Computed values

r2SCAN+rVV10 run on uranium diarsenide (UAs₂) in #129 finished: magnetic moment = 0.00 μB per atom